Simulation summary

[GFN1-xTB (tight binding)] In3Ga2N5 [I-4m2]: lowest optical-branch frequency at the BZ center (negative for an imaginary mode) = 61.41 cm-1
[DFT (PBEsol)] NiNbGe [P4/nmm, #129]: lowest optical-branch frequency at the BZ center (negative for an imaginary mode) = 106.2 cm-1, phonon-limited basal-plane resistivity at 300 K = 47.88 μΩ·cm, e-ph resistivity at 300 K (I ∥ c) = 18.08 μΩ·cm, electron-phonon mass enhancement parameter λ = 0.337, mean free path le of conduction electrons at 300 K = 4.247 nm
[DFT (r2SCAN)] Hf4PtPd [P4/mmm], -2.4% uniaxial strain along [001]: lowest optical-branch frequency at the BZ center (negative for an imaginary mode) = 58.54 cm-1
[DFT (PBEsol)] Zn2PN3 [Cmc21]: lowest optical-branch frequency at the BZ center (negative for an imaginary mode) = 127.5 cm-1, relative permittivity εr (electronic contribution, averaged over directions) = 5.462, isotropically averaged refractive index n(λ → ∞) = 2.337